HSE gives Au2Cu2SnSb (I4mm) (biaxially strained by -1% in the (001) plane) a computed band gap of 0.00 eV. PET-OMAD-S (machine-learned potential) gives HgCd2Sn2Te5 (Imm2) a formation enthalpy of -0.24 eV atom⁻¹. SevenNet-l3i5 (machine-learned potential) predicts that Ru2CoAl3 (Cmmm) has a bulk modulus B of 224 GPa. HSE predicts that Zr4HfRu (P4/mmm) has a computed band gap of 0.00 eV. rVV10 gives La4AsPCl4 (C2/m) a DOS near EF (about ±0.2 eV) of 0.392 states/eV per atom. r²SCAN predicts that IrPTe (Pca21) has a ρ_calc of 10.40 g/cc, an average distance from each atom to its closest neighbor of 2.429 angstrom, a cell length a of 6.065 angstrom, a unit-cell parameter b of 6.101 angstrom, a c of 6.056 angstrom and an average of the 4 shortest interatomic distances from the P site of 2.427 angstrom. optB88-vdW predicts that Y4GaN5 (Immm) has a hole conductivity effective mass (directional harmonic mean) of 0.437 m_0. GGA-PBEsol predicts that Heusler TiCu2Al (+3% [110] uniaxial strain) (remark: without LO-TO splitting) has a highest-frequency Γ mode without LO–TO splitting of 305 cm⁻¹. PET-OMat-S (machine-learned potential) predicts that ordered Ba0.25Sr0.75BrI (I4mm) has a formation enthalpy of -2.05 eV atom⁻¹. GGA-PBEsol gives ordered Cs2MgSn0.5Si0.5 (Amm2) a volume per atom of 42.8 Å3/atom. HSE predicts that HfNi2Si2 (I4/mmm) has a volume per atom of 13.3 Å3/atom. PET-MAD-S 1.6 (machine-learned potential) gives HfTi2N2 (Immm) (remark: without LO-TO splitting) a highest-frequency Γ mode without LO–TO splitting of 579 cm⁻¹.